Calculated properties

the reaction Co(CH2CHCH2)(CO)3* → Co(CO)3* + CH2CHCH2* on Si-terminated CoSi2(111) precovered with 6.1 I per nm², 1.49 nm² cell by harmonic transition-state theory on r2SCAN+rVV10//rev-vdW-DF2 (remark: the same calculation in rev-vdW-DF2 missed its lab check on clean surfaces' barriers; the barrier may be far too high, as the path may not begin at the reactant's lowest pose; the layer rearranges into a higher form than its reference, and a lower one may exist; the search may have missed a lower arrangement of the layer; a lower path may have been missed; may be too fast, as any rise to the separated fragments isn't counted) => log10 k_fwd (s⁻¹) at 200 °C -2.2, log10 k_fwd (s⁻¹) at 300 °C 0.2, log10 k_fwd (s⁻¹) at 400 °C 1.9, log10 of the unblocked reaction probability per gas-surface encounter at 300 °C (no blocking by the layer) -12.9
H transfer from HCOOH* to hfac* to form Hhfac* and HCOO* on the Ir(100) surface, Hhfac: hexafluoroacetylacetone (enol), hfac: hexafluoroacetylacetonate by harmonic transition-state theory on r2SCAN+rVV10//rev-vdW-DF2 (remark: the same calculation in rev-vdW-DF2 missed its lab check on barriers) => base-10 logarithm of the per-site forward rate constant in s⁻¹ at 200 °C and unit coverages 11.4, base-10 logarithm of the per-site forward rate constant in s⁻¹ at 300 °C and unit coverages 11.5, base-10 logarithm of the per-site forward rate constant in s⁻¹ at 400 °C and unit coverages 11.6, log10(k_rev/s⁻¹) at 300 °C, per site at unit coverages 6.4
reaction Ni(PF3)* → Ni* + PF3* on Ni-terminated δ-Ni2Si(100) (axes b < a < c) precovered with 8.6 SiCl per nm², surface cell area 1.05 nm² by harmonic transition-state theory on r2SCAN+rVV10//rev-vdW-DF2 (remark: the same calculation in rev-vdW-DF2 missed its lab check on clean surfaces' barriers; the layer rearranges into a higher form than its reference, and a lower one may exist; the layer has a lower arrangement that the search missed) => log10 k_fwd (s⁻¹) at 200 °C 8.5, log10 k_fwd (s⁻¹) at 300 °C 9.4, log10 k_fwd (s⁻¹) at 400 °C 10.1
the reaction AlH(CH3)2* → AlH(CH3)* + CH3* on Al/Ni-terminated NiAl(110) precovered with 1.2 iPr-amd per nm², 1.64 nm² cell, iPr-amd: N,N'-diisopropylacetamidinate by harmonic transition-state theory on rev-vdW-DF2 (remark: this method missed its lab check on clean surfaces' barriers) => log10 k_fwd (s⁻¹) at 200 °C 7.3, log10 k_fwd (s⁻¹) at 300 °C 8.1, log10 k_fwd (s⁻¹) at 400 °C 8.7, log10(k_rev/s⁻¹) at 300 °C, per site at unit coverages 10.6, log10 of the unblocked reaction probability per gas-surface encounter at 300 °C (no blocking by the layer) 0.0
MoO2I* → MoOI* + O* on the Mo/Si-terminated (110) surface of tetragonal MoSi2 by harmonic transition-state theory on optB88-vdW//rev-vdW-DF2 (remark: the same calculation in rev-vdW-DF2 missed its lab check on barriers) => log10 k_fwd (s⁻¹) at 200 °C 7.6, log10 k_fwd (s⁻¹) at 300 °C 8.5, log10 k_fwd (s⁻¹) at 400 °C 9.0, log10(k_rev/s⁻¹) at 300 °C, per site at unit coverages 7.9
elementary step (CH3)2NNH2* → N(CH3)2* + NH2* on Rh(111) at an F precoverage of 9.9 nm⁻², surface cell area 1.01 nm² by harmonic transition-state theory on RPBE//rev-vdW-DF2 (remark: the barrier may be too high, as the path starts above the reactants' lowest state; may be too fast, as any rise to the separated fragments isn't counted) => log10 k_fwd (s⁻¹) at 200 °C -5.9, log10 k_fwd (s⁻¹) at 300 °C -2.7, log10 k_fwd (s⁻¹) at 400 °C -0.5
reaction Al(CH3)3* → Al(CH3)2* + CH3* on Al-terminated RuAl(100) precovered with 1.9 chd per nm², 1.61 nm² cell, chd: 1,3-cyclohexadiene by harmonic transition-state theory on optB88-vdW//rev-vdW-DF2 (remark: the same calculation in rev-vdW-DF2 missed its lab check on clean surfaces' barriers) => log10 k_fwd (s⁻¹) at 200 °C 4.7, log10 k_fwd (s⁻¹) at 300 °C 6.2, log10 k_fwd (s⁻¹) at 400 °C 7.2, log10 of the unblocked reaction probability per gas-surface encounter at 300 °C (no blocking by the layer) -0.2
Al(CH3)Cl* → AlCl* + CH3* on Al-terminated Ni2Al3(10-11) by harmonic transition-state theory on optB88-vdW//rev-vdW-DF2 (remark: the same calculation in rev-vdW-DF2 missed its lab check on barriers; the barrier may be too low, as DFT didn't follow the whole path) => log10 k_fwd (s⁻¹) at 200 °C 7.7, log10 k_fwd (s⁻¹) at 300 °C 8.5, log10 k_fwd (s⁻¹) at 400 °C 9.1, log10(k_rev/s⁻¹) at 300 °C, per site at unit coverages 5.2
the reaction Al(Me-amd)I* → AlI* + Me-amd* on Al/Cu-terminated θ-CuAl2(101), Me-amd: N,N'-dimethylacetamidinate by harmonic transition-state theory on optB88-vdW//rev-vdW-DF2 (remark: the same calculation in rev-vdW-DF2 missed its lab check on barriers) => log10 k_fwd (s⁻¹) at 200 °C 3.7, log10 k_fwd (s⁻¹) at 300 °C 5.1, log10 k_fwd (s⁻¹) at 400 °C 6.1, log10(k_rev/s⁻¹) at 300 °C, per site at unit coverages 8.7
ZrCpCl3* + AlCl3* → ZrCpCl2* + AlCl4* over the Al-terminated D0₂₃-ZrAl3(110) slab by harmonic transition-state theory on optB88-vdW//rev-vdW-DF2 (remark: the same calculation in rev-vdW-DF2 missed its lab check on barriers; further bonds break past the saddle) => base-10 logarithm of the per-site forward rate constant in s⁻¹ at 200 °C and unit coverages 6.4, base-10 logarithm of the per-site forward rate constant in s⁻¹ at 300 °C and unit coverages 7.4, base-10 logarithm of the per-site forward rate constant in s⁻¹ at 400 °C and unit coverages 8.0, log10(k_rev/s⁻¹) at 300 °C, per site at unit coverages 7.1
reaction Ru(Me-amd)2(CO)2* → Ru(CH3NC(CH3)NCH2)(Me-amd)(CO)2* + H* on Ru(0001) precovered with 1.9 Me-amd per nm², 1.59 nm² cell, Me-amd: N,N'-dimethylacetamidinate by harmonic transition-state theory on RPBE//rev-vdW-DF2 (remark: may be too fast, as any rise to the separated fragments isn't counted; the reactant is unbound in this method, so this means little) => log10 k_fwd (s⁻¹) at 200 °C 9.0, log10 k_fwd (s⁻¹) at 300 °C 9.7, log10 k_fwd (s⁻¹) at 400 °C 10.2
reaction Al(N(CH3)2)2* → Al(N(CH3)2)* + N(CH3)2* on Al/Cu-terminated η2-CuAl(001) (axes b < c < a) by harmonic transition-state theory on rev-vdW-DF2 (remark: this method missed its lab check on barriers; the barrier may be too low, as DFT didn't follow the whole path) => log10 k_fwd (s⁻¹) at 200 °C 0.7, log10 k_fwd (s⁻¹) at 300 °C 3.0, log10 k_fwd (s⁻¹) at 400 °C 4.6, log10(k_rev/s⁻¹) at 300 °C, per site at unit coverages 6.2
dissociation of Al(acac)(CH3)2* into Al(CH3)2* and acac* (acac = acetylacetonate) at Mo(321), acac: acetylacetonate by harmonic transition-state theory on RPBE//rev-vdW-DF2 => log10 k_fwd (s⁻¹) at 200 °C 12.8, log10 k_fwd (s⁻¹) at 300 °C 12.8, log10 k_fwd (s⁻¹) at 400 °C 12.8, log10(k_rev/s⁻¹) at 300 °C, per site at unit coverages 11.6, log10 of the reactive sticking coefficient at 300 °C 0.0
the reaction TiCpCl3* → Ti(cyclo[CCHCHCHCH])Cl3* + H* on Si-terminated C54-TiSi2(111) precovered with 5.1 I per nm², 1.36 nm² cell by harmonic transition-state theory on RPBE//rev-vdW-DF2 (remark: the barrier may be too high, as the path starts above the reactants' lowest state; the surface itself rearranges; the layer rearranges into a higher form than its reference, and a lower one may exist; may be too fast, as any rise to the separated fragments isn't counted; the reactant is unbound in this method, so this means little) => log10 k_fwd (s⁻¹) at 200 °C -14.6, log10 k_fwd (s⁻¹) at 300 °C -9.9, log10 k_fwd (s⁻¹) at 400 °C -6.7
reaction Cu(hfac)(vtms)* → Cu(CF3C(O)CC(CF3)O)(vtms)* + H* on Cu(111), hfac: hexafluoroacetylacetonate, vtms: vinyltrimethylsilane, SiC5H12 by harmonic transition-state theory on RPBE//rev-vdW-DF2 (remark: the reactant is unbound in this method, so this means little) => log10 k_fwd (s⁻¹) at 200 °C -15.5, log10 k_fwd (s⁻¹) at 300 °C -10.6, log10 k_fwd (s⁻¹) at 400 °C -7.2
SiH3Cl(ads) → SiH2Cl(ads) + H(ads) on Si-terminated tetragonal WSi2(112), CH3-precovered at 4.8 nm⁻², surface cell area 1.24 nm² by harmonic transition-state theory on RPBE//rev-vdW-DF2 (remark: the surface itself rearranges; the layer rearranges into a higher form than its reference, and a lower one may exist; the reactant is unbound in this method, so this means little) => log10 k_fwd (s⁻¹) at 200 °C -7.5, log10 k_fwd (s⁻¹) at 300 °C -4.0, log10 k_fwd (s⁻¹) at 400 °C -1.6
elementary step MoOCl4* → MoCl4* + O* on the Si termination of Mo3Si(110) at 17.7 nm⁻² Mo precoverage, surface cell area 1.35 nm² by harmonic transition-state theory on rev-vdW-DF2 (remark: this method missed its lab check on clean surfaces' barriers; an adsorbed state may be short-lived; it may split as it lands; the saddle has no imaginary mode on a rigid slab; may be too fast, as any rise to the separated fragments isn't counted; a reactant or product has no intact minimum) => log10 k_fwd (s⁻¹) at 200 °C 10.8, log10 k_fwd (s⁻¹) at 300 °C 11.1, log10 k_fwd (s⁻¹) at 400 °C 11.3
AlCl3* → AlCl2* + Cl* on the Al-terminated Al3Ti(110) surface with 8.6 CH3/nm² preadsorbed, surface cell area 1.4 nm² by harmonic transition-state theory on rev-vdW-DF2 (remark: this method missed its lab check on clean surfaces' barriers; the surface itself rearranges; the layer rearranges into a lower form than its reference; an adsorbed state may be short-lived; the layer has a lower arrangement that the search missed; the barrier may be far too high, as the path may not begin at the reactant's lowest pose; counts from the reactant's rearranged layer; the top may be too high, as its layer is in a higher form than the reactant's; the layer is metastable; only an estimate, as no saddle converged; may be too fast, as any rise to the separated fragments isn't counted) => log10 k_fwd (s⁻¹) at 200 °C -9.3, log10 k_fwd (s⁻¹) at 300 °C -5.7, log10 k_fwd (s⁻¹) at 400 °C -3.1
Si2Cl6* → 2 SiCl3* on mixed Co/Si-terminated CoSi(100) with 2.6 CH2CHCH2/nm² preadsorbed, surface cell area 1.17 nm² by harmonic transition-state theory on r2SCAN+rVV10//rev-vdW-DF2 (remark: the same calculation in rev-vdW-DF2 missed its lab check on clean surfaces' barriers; it may split as it lands; the slab's lower magnetic state isn't used; may be too fast, as any rise to the separated fragments isn't counted) => log10 k_fwd (s⁻¹) at 200 °C -4.5, log10 k_fwd (s⁻¹) at 300 °C -1.4, log10 k_fwd (s⁻¹) at 400 °C 0.7
reaction Sc(acac)3* → Sc(CH3C(O)CHC(CH2)O)(acac)2* + H* on Al/Sc-terminated Al3Sc(111) precovered with 1.5 acac per nm², 2.03 nm² cell, acac: acetylacetonate by harmonic transition-state theory on r2SCAN+rVV10//rev-vdW-DF2 (remark: the same calculation in rev-vdW-DF2 missed its lab check on clean surfaces' barriers; the barrier may be too high, as the path starts above the reactants' lowest state; the layer rearranges into a higher form than its reference, and a lower one may exist; may be too fast, as any rise to the separated fragments isn't counted) => log10 k_fwd (s⁻¹) at 200 °C 1.7, log10 k_fwd (s⁻¹) at 300 °C 3.7, log10 k_fwd (s⁻¹) at 400 °C 5.1, log10 of the unblocked reaction probability per gas-surface encounter at 300 °C (no blocking by the layer) 0.0
reaction Hf(NH2)CpCl* → HfCpCl* + NH2* on Hf/N-terminated HfN(100) by harmonic transition-state theory on RPBE//rev-vdW-DF2 => log10 k_fwd (s⁻¹) at 200 °C 1.9, log10 k_fwd (s⁻¹) at 300 °C 3.7, log10 k_fwd (s⁻¹) at 400 °C 5.1, log10(k_rev/s⁻¹) at 300 °C, per site at unit coverages 9.1
reaction Si3H8* → SiH3SiH2* + SiH3* on Ru/Si-terminated CsCl-type RuSi(110) precovered with 6.2 CO per nm², surface cell area 0.97 nm² by harmonic transition-state theory on RPBE//rev-vdW-DF2 (remark: it may split as it lands; the barrier may be too high, as the path starts above the reactants' lowest state; the saddle has no imaginary mode on a rigid slab; the surface itself rearranges; the reactant is unbound in this method, so this means little) => log10 k_fwd (s⁻¹) at 200 °C -2.7, log10 k_fwd (s⁻¹) at 300 °C -0.2, log10 k_fwd (s⁻¹) at 400 °C 1.7
ZnF2* dissociation to ZnF* + F* at the (111) surface of platinum by harmonic transition-state theory on rev-vdW-DF2 (remark: this method missed its lab check on barriers) => log10 k_fwd (s⁻¹) at 200 °C 9.2, log10 k_fwd (s⁻¹) at 300 °C 9.7, log10 k_fwd (s⁻¹) at 400 °C 10.1, log10(k_rev/s⁻¹) at 300 °C, per site at unit coverages 11.1, log10 of the reactive sticking coefficient at 300 °C 0.0